First-principles data

formula & symmetry & functional & result \\
\hline
B2CoFe2Ni & #42 & RPBE & DOS within ~0.2 eV of EF 0.937 states/eV per atom; DOS spin polarization near EF -27.49 %; largest on-site spin moment 1.684 Bohr magnetons \\
dhcp Pd & P63/mmc & PW91 & DOS within ~0.2 eV of EF 2.267 states/eV per atom; Fermi-surface average of vF 2.247 10⁵ m/s \\